## CuPt-ordered In2AsSb, (10-10) in-plane biaxial strain of +1.5%
PBEsol results
cell length a: 4.438 Å
lattice parameter c: 22.21 Å
theoretical density: 5.533 g/cm³
mean NN distance: 2.700 Å
minimum first-shell distance around Sb: 2.785 Å
longest Sb–neighbour distance in the first coordination sphere: 2.852 Å

## NiSe in P63/mmc, in the unit cell of NiS
PW91 results
magnetic moment: 0.00 μB/atom